Calculated properties

formula	symmetry	case	method	remark	surface energy per unit area [J m⁻²]
Cs6BaCl8	Fm-3m	(210) surface	DFT (r2SCAN)	-	0.20
alpha-Na2PtO3	C2/c	(101) surface	DFT (r2SCAN)	-	1.15
lanthanum gadolinium oxide (La4GdO7)	R-3m, rhombohedral	(01-18) slab	DFT (r2SCAN)	-	0.61
Ag2Th2N2TeSe	R3m	(0001) surface	DFT (r2SCAN)	-	0.63
(101)-oriented moganite-type AlPO4 surface	-	-	DFT (r2SCAN)	-	0.96
Tl2SeS	P4/mbm	(210) surface	r²SCAN+rVV10	-	0.39
Cs2BaTiSe5	P212121	(100) surface	r²SCAN+rVV10	-	0.35
Fe9Ni2Pt5 intermetallic	P4/mmm, tetragonal	(100) slab	DFT (r2SCAN)	-	2.25
calcium rhodium oxide (Ca2RhO5)	Pna21, orthorhombic	(120) slab	DFT (r2SCAN)	-	0.86
(0001)-oriented rhombohedral As surface	-	-	r²SCAN+rVV10	-	0.25
KLaVWO6	R-3	(10-17) surface	DFT (r2SCAN)	-	1.23
cesium potassium arsenide (CsK2As)	Fm-3m, cubic	(210) slab	r²SCAN+rVV10	perhaps lowered by a distortion	0.39
Ta2ReOs3Al2 intermetallic	Pn-3m, cubic	(310) slab	DFT (r2SCAN)	-	3.45
(01-15)-oriented BaCd2(AsO4)2 surface	R-3, rhombohedral	-	DFT (r2SCAN)	-	0.54
(21-31)-oriented Cd3AsI3 surface	R3m, rhombohedral	-	DFT (r2SCAN)	-	0.18
Co5Ga8 intermetallic	P4/mmm, tetragonal	(101) slab	DFT (r2SCAN)	-	1.36